a dielectric-dependent hybrid with spin–orbit coupling run on interface of BaTiO3 with LaScO3 grown on LaScO3(001) finished: valence band discontinuity ΔEv (positive if higher in BaTiO3) = 0.345 eV, theoretical energy gap of BaTiO3 = 3.10 eV, theoretical energy gap of LaScO3 = 6.17 eV